formula, symmetry, functional, N(E_F) [per eV per atom]
MgPtSn₂, "P2₁/m, no. 11", DFT (r2SCAN), 0.29
Ru₂VY, "P4/mmm, no. 123", DFT (r2SCAN), 0.65
Fe₃Nb₄Si₅, "Amm2, no. 38", DFT (r2SCAN), 0.40
PtTi₂V, "P4₂/mmc, no. 131", DFT (r2SCAN), 0.93
Ga₂LaNiPt, "P4/nmm, no. 129", DFT (r2SCAN), 0.59
Ca₂MgS₄Y, "P2/m, no. 10", DFT (r2SCAN), 0.23
CeFe2Al8, Pbam, DFT (r2SCAN), 0.31
BCGdNi, "P4/nmm, no. 129", DFT (r2SCAN), 0.19